Calculated properties

HCOOH* → CHOH* + O* on acac-precovered Mo(110) (2.3 acac/nm²), 1.75 nm² cell, acac: acetylacetonate
functional: rev-vdW-DF2
remark: this method missed its lab check on clean surfaces' barriers; the layer has a lower arrangement that the search missed
energy barrier for the surface reaction from the adsorbed initial state: 0.12 eV
reverse barrier referenced to the products adsorbed separately: 1.63 eV

reaction Al(Me-amd)(C2H5)2* → Al(C2H5)2* + Me-amd* on Al/Cu-terminated θ-CuAl2(101), Me-amd: N,N'-dimethylacetamidinate
functional: r²SCAN+rVV10//rev-vdW-DF2
remark: the same calculation in rev-vdW-DF2 missed its lab check; the top lies below the separated reactants or products
energy barrier for the surface reaction from the adsorbed initial state: 0.13 eV
E_TS relative to the gas-phase reactant: -1.56 eV

the reaction IrH(PF3)4* → Ir(PF3)4* + H* on Ir(111) precovered with 5.6 CO per nm², 1.61 nm² cell
functional: optB88-vdW//rev-vdW-DF2
remark: the same calculation in rev-vdW-DF2 missed its lab check on clean surfaces' barriers; an adsorbed state may be short-lived; the barrier may be too high, as the path starts above the reactants' lowest state
energy barrier for the surface reaction from the adsorbed initial state: 1.21 eV

surface reaction NiCl₂(ads) → NiCl(ads) + Cl(ads) on Al/Ni-terminated NiAl(110) initially covered with C₂H₅ at 5.3 per nm², 0.94 nm² cell
functional: optB88-vdW//rev-vdW-DF2
remark: the same calculation in rev-vdW-DF2 missed its lab check on clean surfaces' barriers; the layer rearranges into a lower form than its reference; the layer has a lower arrangement that the search missed; the saddle has no imaginary mode on a rigid slab; counts from the reactant's rearranged layer; the top may be too high, as its layer is in a higher form than the reactant's
energy barrier for the surface reaction from the adsorbed initial state: 0.34 eV

the reaction CH2C(CH)CH2* → CH2C(CH)CH* + H* on Al/Ru-terminated RuAl(110)
functional: rev-vdW-DF2
remark: this method missed its lab check
energy barrier for the surface reaction from the adsorbed initial state: 0.59 eV

decomposition of SiH₃CH₃* to SiH₂CH₃* + H* over silicon-terminated CoSi₂(111) with preadsorbed chlorine (9.9 atoms/nm²), 1.12 nm² cell
functional: RPBE//rev-vdW-DF2
remark: the surface itself rearranges; the layer has a lower arrangement that the search missed; the layer rearranges into a higher form than its reference, and a lower one may exist; may include a further rebuilding of the surface; the reactant is unbound in this method, so this means little
energy barrier for the surface reaction from the adsorbed initial state: 3.36 eV

elementary step CH₃CH₂CH₃* + * → CH₃CHCH₃* + H* on Ni₂Al₃(101̄1) with Al termination
functional: RPBE//rev-vdW-DF2
remark: the reactant is unbound in this method, so this means little
energy barrier for the surface reaction from the adsorbed initial state: 1.25 eV

the reaction H2O* → OH* + H* on Ru(0001) precovered with 1.9 (MeCp) per nm², 1.59 nm² cell
functional: rev-vdW-DF2
remark: this method missed its lab check on clean surfaces' barriers
energy barrier for the surface reaction from the adsorbed initial state: 0.65 eV
reverse barrier referenced to the products adsorbed separately: 1.32 eV

reaction Rh(CH2CHCHCH2)(Cp)* → Rh(cyclo[CCHCHCHCH])(CH2CHCHCH2)* + H* on Rh(211) precovered with 7.3 CO per nm², 1.78 nm² cell
functional: RPBE//rev-vdW-DF2
energy barrier for the surface reaction from the adsorbed initial state: 1.55 eV
E_TS relative to the gas-phase reactant: 1.57 eV

reaction Al(CH3CH(CH2)CH3)Cl2* → Al(CH3CH(CH2)CH3)Cl* + Cl* on Al-terminated D023-ZrAl3(110)
functional: RPBE//rev-vdW-DF2
energy barrier for the surface reaction from the adsorbed initial state: 0.07 eV
E_TS relative to the gas-phase reactant: -0.87 eV